DFT results

DFT (PBEsol) gives H diffusion along the [1-210] symmetric tilt boundary with a (20-21) boundary plane in hcp Ru (remark: the same calculation in r2SCAN missed its lab check) an energy of the substitutional H above the most stable state of H there of 1.75 eV and an energy of the interstitial H above the most stable state of H there of 0.00 eV.
DFT (r2SCAN) gives H diffusion along the Σ5 (001) twist grain boundary in bcc Mo (remark: this method missed its lab check) an energy of the substitutional H above the most stable state of H there of 1.43 eV and an energy of the interstitial H above the most stable state of H there of 0.00 eV.